First-principles data

Compound; Symmetry; Case; Functional; Surface energy [J/m2]
ThSnGe; Cmcm, no. 63; (001)-oriented surface; r2SCAN+rVV10; 1.15